Calculated properties

Within HSE06 on r²SCAN geometries, an O atom (bonded to 1 In and 2 Zn at 1.85 to 2.08 Å) in low-density amorphous InGaZnO4 (4.75 g/cm³) (defect-free quenched configuration #2) (remark: such values missed their lab check; a learned potential made the glass) is found to have a ¹⁷O NMR quadrupolar coupling parameter C_Q of 5.98 MHz.
Within r2SCAN, an O atom (of a hydroxyl; neighbours In at 2.16 Å (which has 5 O), In at 2.33 Å (5 O), In at 2.34 Å (6 O); H at 0.967 Å; 0.97 Å from the defect) at interstitial H (charge +1; as a hydroxyl; nearest metals In at 2.7 Å, In at 2.7 Å, In at 2.7 Å, In at 2.8 Å and In at 2.9 Å) in amorphous In2O3 (remark: such values missed their lab check; a learned potential made the glass) is found to have a ¹⁷O NMR quadrupolar coupling parameter C_Q of -6.33 MHz and an EFG asymmetry parameter η of 0.12.